Calculated properties

| compound | symmetry | case | functional | remark | result |
|---|---|---|---|---|---|
| SiO2(101) (α-cristobalite, 4.9 single silanols/nm²) | - | band of the Si-O stretch of OH bonded to Si (mixed with the bend of OH bonded to Si; motion of the slab's own bonds; the lower in wavenumber of 2 such; one mode per cell) at the reacting site after the step O-H* + HfCp2Cl2 → O-Hf(C5H5)2Cl* + HCl, A_cell = 1.6 nm² | rev-vdW-DF2 | such values missed their lab check in r2SCAN+rVV10; the product may have lower forms | harmonic vibrational wavenumber ν̃ 867 cm-1 |
| H/Si(110) (H-capped everywhere but the reacting site) | - | band of the wag of GeH2 bonded to Ge and Si (mixed with the bend of SiH bonded to three Si; one mode per cell) at the reacting site after the step Ge2H6(g) → Ge2H5* + H* (at two bonded surface atoms (bare Si and bare Si)), A_cell = 1.3 nm² | DFT-PBEsol | the product may have lower forms | harmonic vibrational wavenumber ν̃ 585 cm-1 |
| bare Ru(0001) | - | band of the Si-H stretch of SiH bonded to three Ru (one mode per cell) at the reacting site after the step SiH3* → SiH2* + H* (earlier: SiH4 dissociates at its bond to H), 1.0 nm² cell | DFT-PBEsol | such values missed their lab check in r2SCAN+rVV10; other bonds also changed, which the equation doesn't show; the product may have lower forms | harmonic vibrational wavenumber ν̃ 2095 cm-1 |
| monoclinic hafnium oxide | P21/c | complex formed by Hf-site La and interstitial H, charge 0, C1 symmetry, local vibrational mode: the 2nd highest of 2, a bend or wag of H across its bond to O | RPBE at r2SCAN's lattice | - | ω_harm 904 cm-1 |
| amorphous InGaZnO4 with 6.9 OH per nm² | - | band of the In-O stretch of OH bonded to Al and In (mixed with the skeletal bend at Al bonded to two C and two O; one mode per cell) at the reacting site after the step O-H* + AlMe3 → O-AlMe2* + CH4, 1.2 nm² cell | DFT-PBEsol | such values missed their lab check in r2SCAN+rVV10; one small patch, and a learned potential made the glass; the product may have lower forms | harmonic vibrational wavenumber ν̃ 355 cm-1 |
| Mo(110) with no preadsorbed species | - | band of the in-plane vibration of H bonded to three Mo (mixed with the up-and-down vibration of H bonded to three Mo; the 2nd highest in wavenumber of 3 such; one mode per cell) at the reacting site after the step SiH3* → SiH2* + H* (earlier: SiH4 dissociates at its bond to H), A_cell = 1.1 nm² | rev-vdW-DF2 | such values missed their lab check in r2SCAN+rVV10; the product may have lower forms | harmonic vibrational wavenumber ν̃ 816 cm-1 |
| GaN (gallium nitride) | - | complex formed by Ga-site B and a N self-interstitial, charge 0, Cs symmetry, local vibrational mode: the 10th highest of 10, in a phonon gap | DFT (r2SCAN) | its lab check passed, but had no case like this | ω_harm 381 cm-1; harmonic vibrational frequency with the defect's ¹⁴N replaced by ¹⁵N 379 cm-1; harmonic wavenumber ν̃ after ¹¹B → ¹⁰B isotope substitution of the defect boron atom 383 cm-1 |
| hydroxyl-terminated α-Al2O3(0001) (15.3 μ-OH/nm²) | - | band of the antisymmetric C-H stretch of CH2 bonded to two C (mixed with the antisymmetric C-H stretch of CH2 bonded to C and Si; antisymmetric C-H stretch of CH3 bonded to C; one mode per cell) at the reacting site after the step O-H* + Si(nPr)Cl3 → O-Si(nPr)Cl2* + HCl, A_cell = 1.4 nm² | r2SCAN+rVV10 | such values missed their lab check in r2SCAN+rVV10; the product may have lower forms | harmonic vibrational wavenumber ν̃ 3085 cm-1; anharmonic vibrational frequency in the Morse approximation 2957 cm-1; harmonic wavenumber ν̃ of the deuterated analogue (D instead of H) 2283 cm-1 |
| AlAs (aluminum arsenide) | - | complex formed by As-site C and Al-site Si, charge 0, C3v symmetry, local vibrational mode: the highest of 5 found about its light atoms, mainly a stretch of Si-C | RPBE at r2SCAN's lattice | further local modes may be missing | vibrational wavenumber in the harmonic approximation using a cell with 64 sites and a single k point 641 cm-1 |
| beta-silicon carbide | - | C self-interstitial, 3C polytype, charge +2, D2d symmetry, local vibrational mode: the highest of 2, mainly a stretch of C-C | PBEsol at r2SCAN's lattice | - | ω_harm 1710 cm-1 |
| clean β-Si3N4(0001) slab | - | band of the N-C stretch of CH3 bonded to N (mixed with the N-C stretch of CH2 bonded to C and N; the higher in wavenumber of 2 such; one mode per cell) at the reacting site after the step Hf(NEtMe)4 → Hf(NEtMe)3* + NEtMe*, A_cell = 1.5 nm² | r2SCAN+rVV10 | such values missed their lab check in r2SCAN+rVV10; the product may have lower forms | harmonic vibrational wavenumber ν̃ 1035 cm-1; harmonic wavenumber ν̃ of the deuterated analogue (D instead of H) 866 cm-1 |
| hydroxylated monoclinic ZrO2(001) slab carrying 7.5 bridging OH groups per square nanometer | - | band of the Zr-O stretch of O bonded to Mo and Zr (one mode per cell) at the reacting site after the step O-H* + MoO2Cl2 → O-MoO2Cl* + HCl, A_cell = 1.1 nm² | rev-vdW-DF2 | such values missed their lab check in r2SCAN+rVV10; the product may have lower forms; less sure, as it couples to atoms that were held | harmonic vibrational wavenumber ν̃ 398 cm-1 |